Simulation summary

Formula, Space group, Method, Result
C6H6N9Na3O3, P-62c, r²SCAN+rVV10, Na c-axis RMS displacement at 298 K 0.131 Å; rms thermal displacement of Na atoms normal to the c axis at 298 K 0.144 Å; C c-axis RMS displacement at 298 K 0.131 Å; rms thermal displacement of C atoms normal to the c axis at 298 K 0.101 Å; O c-axis RMS displacement at 298 K 0.184 Å; rms thermal displacement of O atoms normal to the c axis at 298 K 0.129 Å
titanium diphosphide, Pnma, r2SCAN, u_rms(Ti) along a at 298 K 0.059 Å; b-axis RMS displacement of Ti at 298 K 0.060 Å; Ti c-axis RMS displacement at 298 K 0.056 Å; u_rms(P) along a at 298 K 0.067 Å; b-axis RMS displacement of P at 298 K 0.067 Å; P c-axis RMS displacement at 298 K 0.064 Å
Ti6Si2B, P-62m, r2SCAN, Ti c-axis RMS displacement at 298 K 0.063 Å; rms thermal displacement of Ti atoms normal to the c axis at 298 K 0.060 Å; Si c-axis RMS displacement at 298 K 0.073 Å; rms thermal displacement of Si atoms normal to the c axis at 298 K 0.062 Å; B c-axis RMS displacement at 298 K 0.064 Å; rms thermal displacement of B atoms normal to the c axis at 298 K 0.081 Å
Be2GeSiAs4, I-4, r2SCAN, Be c-axis RMS displacement at 298 K 0.093 Å; rms thermal displacement of Be atoms normal to the c axis at 298 K 0.092 Å; Ge c-axis RMS displacement at 298 K 0.079 Å; rms thermal displacement of Ge atoms normal to the c axis at 298 K 0.078 Å; Si c-axis RMS displacement at 298 K 0.079 Å; rms thermal displacement of Si atoms normal to the c axis at 298 K 0.078 Å
TlTbP2Se6, P21, r²SCAN+rVV10, u_rms(P) along a at 298 K 0.103 Å; b-axis RMS displacement of P at 298 K 0.102 Å; P c-axis RMS displacement at 298 K 0.108 Å; u_rms(Se) along a at 298 K 0.119 Å; b-axis RMS displacement of Se at 298 K 0.123 Å; Se c-axis RMS displacement at 298 K 0.121 Å
Ca10(PO4)6S, P-3, r2SCAN, S c-axis RMS displacement at 298 K 0.114 Å; rms thermal displacement of S atoms normal to the c axis at 298 K 0.086 Å
PdPtTeO6, P-31c, r2SCAN, O c-axis RMS displacement at 298 K 0.083 Å; rms thermal displacement of O atoms normal to the c axis at 298 K 0.073 Å
Cs2NiP2S6, P21/c, r²SCAN+rVV10, u_rms(P) along a at 298 K 0.101 Å; b-axis RMS displacement of P at 298 K 0.115 Å; P c-axis RMS displacement at 298 K 0.113 Å; u_rms(S) along a at 298 K 0.119 Å; b-axis RMS displacement of S at 298 K 0.135 Å; S c-axis RMS displacement at 298 K 0.133 Å
SiAsSe, Pnna, r²SCAN+rVV10, u_rms(Si) along a at 298 K 0.095 Å; b-axis RMS displacement of Si at 298 K 0.095 Å; Si c-axis RMS displacement at 298 K 0.124 Å; u_rms(As) along a at 298 K 0.099 Å; b-axis RMS displacement of As at 298 K 0.100 Å; As c-axis RMS displacement at 298 K 0.119 Å
InAsF6, R-3, r2SCAN, In c-axis RMS displacement at 298 K 0.225 Å; rms thermal displacement of In atoms normal to the c axis at 298 K 0.253 Å; As c-axis RMS displacement at 298 K 0.195 Å; rms thermal displacement of As atoms normal to the c axis at 298 K 0.144 Å; F c-axis RMS displacement at 298 K 0.256 Å; rms thermal displacement of F atoms normal to the c axis at 298 K 0.199 Å
NH4Gd(C2O4)2·H2O, P2/c, r²SCAN+rVV10, u_rms(O) along a at 298 K 0.156 Å; b-axis RMS displacement of O at 298 K 0.133 Å; O c-axis RMS displacement at 298 K 0.154 Å
CaHfN2 (calcium hafnium nitride), R-3m, r2SCAN, Ca c-axis RMS displacement at 298 K 0.063 Å; rms thermal displacement of Ca atoms normal to the c axis at 298 K 0.064 Å; Hf c-axis RMS displacement at 298 K 0.056 Å; rms thermal displacement of Hf atoms normal to the c axis at 298 K 0.056 Å; N c-axis RMS displacement at 298 K 0.063 Å; rms thermal displacement of N atoms normal to the c axis at 298 K 0.064 Å
BaInGeF, P4/nmm, r²SCAN+rVV10, Ba c-axis RMS displacement at 298 K 0.127 Å; rms thermal displacement of Ba atoms normal to the c axis at 298 K 0.110 Å; In c-axis RMS displacement at 298 K 0.142 Å; rms thermal displacement of In atoms normal to the c axis at 298 K 0.098 Å; Ge c-axis RMS displacement at 298 K 0.123 Å; rms thermal displacement of Ge atoms normal to the c axis at 298 K 0.122 Å
double perovskite Sr2EuRuO6, -, r2SCAN, u_rms(Ru) along a at 298 K 0.058 Å; b-axis RMS displacement of Ru at 298 K 0.056 Å; Ru c-axis RMS displacement at 298 K 0.057 Å; u_rms(O) along a at 298 K 0.092 Å; b-axis RMS displacement of O at 298 K 0.094 Å; O c-axis RMS displacement at 298 K 0.092 Å
Ba4ZrSe6 (barium zirconium selenide), R-3c, r²SCAN+rVV10, Ba c-axis RMS displacement at 298 K 0.104 Å; rms thermal displacement of Ba atoms normal to the c axis at 298 K 0.111 Å; Zr c-axis RMS displacement at 298 K 0.084 Å; rms thermal displacement of Zr atoms normal to the c axis at 298 K 0.096 Å; Se c-axis RMS displacement at 298 K 0.098 Å; rms thermal displacement of Se atoms normal to the c axis at 298 K 0.105 Å
Ca2CoTiO6 (calcium cobalt titanium oxide), P21/c, r²SCAN+U, u_rms(Ca) along a at 298 K 0.079 Å; b-axis RMS displacement of Ca at 298 K 0.082 Å; Ca c-axis RMS displacement at 298 K 0.079 Å; u_rms(Co) along a at 298 K 0.049 Å; b-axis RMS displacement of Co at 298 K 0.050 Å; Co c-axis RMS displacement at 298 K 0.049 Å
CoInTiS3 (cobalt indium titanium sulfide), P21/m, r²SCAN+rVV10, u_rms(Co) along a at 298 K 0.126 Å; b-axis RMS displacement of Co at 298 K 0.093 Å; Co c-axis RMS displacement at 298 K 0.125 Å; u_rms(In) along a at 298 K 0.194 Å; b-axis RMS displacement of In at 298 K 0.162 Å; In c-axis RMS displacement at 298 K 0.168 Å
CsAlSiO4, Pna21, r2SCAN, u_rms(Si) along a at 298 K 0.083 Å; b-axis RMS displacement of Si at 298 K 0.080 Å; Si c-axis RMS displacement at 298 K 0.075 Å; u_rms(O) along a at 298 K 0.118 Å; b-axis RMS displacement of O at 298 K 0.129 Å; O c-axis RMS displacement at 298 K 0.116 Å
CaIr2O6 (calcium iridium oxide), P-31m, r2SCAN, Ca c-axis RMS displacement at 298 K 0.080 Å; rms thermal displacement of Ca atoms normal to the c axis at 298 K 0.089 Å; Ir c-axis RMS displacement at 298 K 0.080 Å; rms thermal displacement of Ir atoms normal to the c axis at 298 K 0.062 Å; O c-axis RMS displacement at 298 K 0.097 Å; rms thermal displacement of O atoms normal to the c axis at 298 K 0.084 Å
CaY2ZrO6 (calcium yttrium zirconium oxide), R3, r2SCAN, O c-axis RMS displacement at 298 K 0.085 Å; rms thermal displacement of O atoms normal to the c axis at 298 K 0.078 Å
K2Mg(CO3)2, R-3m, r2SCAN, K c-axis RMS displacement at 298 K 0.139 Å; rms thermal displacement of K atoms normal to the c axis at 298 K 0.100 Å; Mg c-axis RMS displacement at 298 K 0.112 Å; rms thermal displacement of Mg atoms normal to the c axis at 298 K 0.081 Å; C c-axis RMS displacement at 298 K 0.100 Å; rms thermal displacement of C atoms normal to the c axis at 298 K 0.083 Å
Na2TiSi4O11·2H2O, P4212, r2SCAN, Na c-axis RMS displacement at 298 K 0.124 Å; rms thermal displacement of Na atoms normal to the c axis at 298 K 0.133 Å; Ti c-axis RMS displacement at 298 K 0.099 Å; rms thermal displacement of Ti atoms normal to the c axis at 298 K 0.072 Å; H c-axis RMS displacement at 298 K 0.204 Å; rms thermal displacement of H atoms normal to the c axis at 298 K 0.208 Å
Mg4NiO5 (magnesium nickel oxide), C2/m, r²SCAN+U, u_rms(Mg) along a at 298 K 0.063 Å; b-axis RMS displacement of Mg at 298 K 0.062 Å; Mg c-axis RMS displacement at 298 K 0.063 Å; u_rms(Ni) along a at 298 K 0.058 Å; b-axis RMS displacement of Ni at 298 K 0.058 Å; Ni c-axis RMS displacement at 298 K 0.058 Å
BaCuScTe2Se, Cmcm, r²SCAN+rVV10, u_rms(Sc) along a at 298 K 0.096 Å; b-axis RMS displacement of Sc at 298 K 0.099 Å; Sc c-axis RMS displacement at 298 K 0.110 Å; u_rms(Te) along a at 298 K 0.095 Å; b-axis RMS displacement of Te at 298 K 0.094 Å; Te c-axis RMS displacement at 298 K 0.093 Å